Computed values

| crystal | space group | case | method | remark | result |
|---|---|---|---|---|---|
| Zr2SiGeO8 | I-4m2 | - | GGA-PBEsol | doubtful | electron effective mass 1.49 m_e |
| BrHORb2(100) surface | P21/m, No. 11 | 13.1 Å slab | HSE | - | film thickness measured between the outermost atomic centers 10.77 Å; minimum distance between any two atoms 0.961 Å |
| LaPd4Sn2 | I4/mcm | - | r2SCAN+D3(BJ)-ATM | - | formation energy -0.76 eV per atom |
| AgBaBiSe3 | P21/m, No. 11 | - | GGA-PBEsol | - | formation energy -0.89 eV per atom |
| ScTi4Ir5 | P4/mmm | - | PET-OMAD-S (machine-learned potential) | - | Hill-averaged shear modulus G_H 80.23 GPa; E_Hill 213.2 GPa; C11 343.5 GPa; C12 109.0 GPa; C13 165.8 GPa; C33 296.3 GPa |
| RbCuF3 | I4/mcm | - | r²SCAN | - | average volume per atom 13.9 A^3/atom |
| AgAl6CuNi2 | P3m1, No. 156 | neutral vacant Al site (VAl) (next to 1 Ag, 6 Al and 4 Ni), 40 atoms per supercell | HSE | - | DOS near E_F (about ±0.4 eV) 0.172 states/eV per atom |
| CaScHf2N4 | Imma | (110) surface, 11.4 Å film | r2SCAN+D3(BJ)-ATM | - | DOS near E_F (about ±0.2 eV) 0.117 states/eV per atom |
| Fe6Ge2Si | P-62m, No. 189 | - | HSE | - | calculated energy band gap 0.00 eV |
| GaLiO6Pb2(10-10) surface | P-31m, No. 162 | 14.0 Å slab | r²SCAN | - | calculated direct band gap 0.558 eV |
| MoPd5(10-10) surface | P-62m, No. 189 | 4.1 Å slab | N12 | - | WF 4.60 eV |
| Au5Pd5Sc2 | C2/m, No. 12 | Zn-on-Au substitution (ZnAu) (next to 4 Au, 6 Pd and 2 Sc), on 1 of 15 sublattice sites | rev-vdW-DF2 | - | DOS near E_F (about ±0.4 eV) 0.330 states/eV per atom |
| O4TiV(010) surface | P21/m, No. 11 | 9.2 Å slab | r²SCAN | - | maximum site-projected spin moment 0.815 μ_B |
| LiYPtGe | F-43m | - | PET-OMAD-S (machine-learned potential) | - | average volume per atom 16.9 A^3/atom |
| V2MoAu | - | (100) film, about 9 Å thick (on the ordered crystal's own axes), with Ag for the outermost Au | GGA-PBEsol | - | magnetization M 0.25 μ_B/atom |
| Pd5Au2Zn2 | C2/m | (001) surface, 11.3 Å film | HSE | - | calculated energy band gap 0.00 eV |
| Ag3Bi3S8Zr | R-3m, No. 166 | - | r2SCAN+rVV10 | doubtful: it includes the strain energy of another functional's geometry | formation energy -0.66 eV per atom |
| Ga4HgSb4Te | Cm, No. 8 | - | HSE | - | average volume per atom 30.0 A^3/atom |
| Al3As2Sb | Pm, No. 6 | - | HSE | - | calculated width of the largest electronic gap close to E_F 1.537 eV; calculated gap between the highest occupied and lowest unoccupied levels 1.537 eV |
| Cu7Pt4Rh | P-3m1, No. 164 | - | DFT-LDA | - | DOS near E_F (about ±0.4 eV) 0.566 states/eV per atom |
| Nb5Te4 | I4/m | Na substituting for Nb (12-fold site), 1 in 15 | rMS-RPBEl | - | DOS near E_F (about ±0.4 eV) 0.648 states/eV per atom |
| thortveitite-type zinc pyrovanadate | - | Co-on-vanadium substitution (Co_{V}), 16.7% Co doping | HSEsol | - | calculated gap between the highest occupied and lowest unoccupied levels 1.097 eV; net spin magnetic moment per cell 4 μ_B; maximum site-projected spin moment 2.707 μ_B |
| Cs2MgI4 | I4/mmm | (100) surface, 11.6 Å film | HSE03 | - | calculated direct band gap 3.645 eV |
| InSbSnTe4 | R3m, No. 160 | 2D sheet, 1L | HSE | - | calculated direct band gap 1.075 eV |
| AgCuSn | F-43m, No. 216 | - | optB88-vdW | - | DOS near E_F (about ±0.4 eV) 0.366 states/eV per atom |
| Br2PdSe6 | P-1, No. 2 | Te-on-Br substitution (TeBr), on 1 of 6 sublattice sites | r2SCAN+D3(BJ) | - | net spin magnetic moment per cell 1 μ_B; maximum site-projected spin moment 0.275 μ_B |
| Bi2SiTi4 | - | (101)-oriented film, ≈9-Å-thick layer with the outermost Ti substituted by Hf, indices in the ordered crystal's lattice basis | GAM | - | DOS near E_F (about ±0.2 eV) 1.200 states/eV per atom |
| SnSiGe2 | Pmc21 | (010) surface, 21.3 Å film, hydrogen-capped | GGA-PBEsol | doubtful: the gap is so narrow that the bands may be crossed or inverted | calculated energy band gap 0.11 eV |
| AuCZr2(001) surface | Cmcm, No. 63 | 4.7 Å slab | r2SCAN+SOC | - | WF 3.58 eV |
| MnFe5Al6 | Cmmm | - | GGA-PBEsol | - | compression modulus 182 GPa |
| Ni4O5Zn | Immm, No. 71 | - | HSE | not the ground state | calculated energy band gap 3.25 eV |
| MgPd2Zr(110) surface | Fm-3m, No. 225 | 4.6 Å slab | PBEsol+DMFT | - | largest lasting magnetic moment of any d shell in the paramagnetic regime 0.012 μ_B; instantaneous d-shell moment (maximum over sites) 0.706 μ_B; effective mass enhancement 1.007 |